Simulation summary

At the hybrid DFT (HSE06) level, W2SeS2Te (Cm) (remark: doubtful: it includes the strain energy of another functional's geometry) shows an energy of mixing from W2S3Te and W2Se3Te in the Imm2 structure of 7.762 meV/atom.